[r2SCAN+rVV10] Sr2RuSi [R3m, #160]: modulus of rigidity (G) = 11 GPa, E = 30 GPa